Formula, Symmetry, Functional, Remark, Highest-frequency Γ mode without LO–TO splitting [cm^-1]
Sc-Pt-Co-In compound ScPtCoIn, F-43m, HSE06, without LO-TO splitting, 241